Calculated properties

## Ba2Pt3IrO12 in C2/m
r2SCAN results
2p-projected electron count per O site in the occupied bands: 4.9
E$_F$-referenced center of mass of the occupied O 2p partial DOS: -3.49 eV

## V$_2$NiO$_6$ in No. 38
r2SCAN+U shifted to the HSE06 gap results
static refractive index n(0): 2.04
electronic dielectric constant: 4.15
refractive index at a wavelength of 589 nm: 2.12
Δn(λ → ∞): 0.134
double refraction for 589 nm light: 0.132
Abbe number (ν$_d$): 17

## Al$_4$Pd$_2$Rh in No. 65
r2SCAN results
imaginary dielectric function ε$_2$ (interband only) at 0.5 eV: 62
imaginary dielectric function ε$_2$ (interband only) at 0.75 eV: 37
imaginary dielectric function ε$_2$ (interband only) at 1 eV: 24
imaginary dielectric function ε$_2$ (interband only) at 1.25 eV: 18
imaginary dielectric function ε$_2$ (interband only) at 1.5 eV: 16
imaginary dielectric function ε$_2$ (interband only) at 2 eV: 11

## Ga$_4$Pt$_3$MgLa$_2$ in No. 115
r2SCAN results
C$_{11}$: 145 GPa
C$_{12}$: 80.3 GPa
C$_{13}$: 94.0 GPa
C$_{33}$: 149 GPa
C$_{44}$: 46.9 GPa
C$_{66}$: 19.9 GPa